DFT results

Crystal; Space group; Case; Theory; Remark; Result
RuPtNi2Al4; P4mm; (110) surface, 10.6 Å film; r2SCAN; -; surface energy per unit area 1.70 J/m2
LaAgInGa; F-43m; Cd substituting for In, 25% Cd; r²SCAN+rVV10; doubtful; "total spin magnetic moment of the cell 0.407 μ_B; largest on-site spin moment 0.019 μ_B"
L10 AuCu; P4/mmm; -; PBEsol; -; DOS within ~0.4 eV of E_F 0.300 states/eV per atom
Cd7STe6; R3m; Al substituting for Cd (site 5 of 7), 1 in 21; r2SCAN; -; substitution energy 0.53 eV
ordered HgS0.25Se0.75; Pmm2; substitutional As impurity at the Se site (As_Se) (site 1 of 2), 1 in 12; PET-OMAD-S (machine-learned potential); -; substitution energy 1.11 eV
As8Te3; C2/m; neutral As vacancy (site 4 of 4), 33-atom cell, Te-rich; HSE06+D3(BJ); doubtful: it includes the strain energy of another functional's geometry; ΔE_f 2.24 eV
Hf6C5O (010) surface; C2/m; 4.9 Å film; r²SCAN+D3(BJ)-ATM; -; DOS within ~0.2 eV of E_F 0.602 states/eV per atom
Mg7AgSi4; Cm; middle pair; PBEsol; doubtful: the reference from which the result counts may be unsound; E_int of the pair (< 0 for attraction) 0.660 eV